Computed values

Q: What does DFT (PBEsol) give for N6Nb5Ti (Cmmm, orthorhombic) (remark: doubtful: it includes the strain energy of another functional's geometry)?
A: The ΔHf is -1.31 eV/atom.

Task: estimate the DFT (PBE) result for AlGeHSr (P3m1, trigonal).
Answer: single-crystal elastic constant C33 62.45 GPa, single-crystal elastic constant C44 36.01 GPa, ν_VRH 0.183, longitudinal acoustic velocity (polycrystalline average) 5.011 km s⁻¹, polycrystalline transverse sound velocity 3.121 km s⁻¹ and Debye temperature from elastic constants 377.2 K

Q: What does DFT (PBEsol) give for HfS8Sn2V (C2/m, monoclinic) (on the lattice of TiVSn2S8)?
A: The magnetic moment is 0.10 μB per atom.

Task: estimate the Tersoff (force field) result for zinc-blende GeSi.
Answer: Voigt–Reuss–Hill shear modulus 56.96 GPa, Young's modulus (Voigt–Reuss–Hill average) 140.1 GPa and ΔE (vs. Pmna phase) 1.580 meV/atom

Q: What does DFT (PBE) give for CuF (P63mc, hexagonal) (remark: without LO-TO splitting)?
A: The highest optical phonon frequency at Γ is 421 cm^-1.

Q: What does DFT (PBE) give for TiRhAl (P3m1)?
A: The volumetric mass density is 6.380 g/cm^3, the nearest-neighbor distance averaged over all atoms is 2.632 Å, the unit-cell parameter a is 2.899 Å, the c lattice constant is 6.354 Å and the Rh-site bond length averaged over the 12 nearest neighbours is 2.766 Å.

Q: What does GFN1-xTB (tight binding) give for NbO8Ti3 (P2/m, monoclinic) (+1% biaxial strain in the (010) plane)?
A: The near-Fermi-level density of states (DOS, window half-width ≈ 0.4 eV) is 0.318 states/eV per atom, the strain energy is 1.167 meV/atom and the mean in-plane stress (negative in compression) is 2.116 GPa.

Task: estimate the DFT (PBEsol) result for Na4O5Te (P-1, triclinic) (+2.4% biaxial strain in the (001) plane).
Answer: d_max from O to its first coordination shell 2.086 Å and out-of-plane strain normal to (001) -1.028 %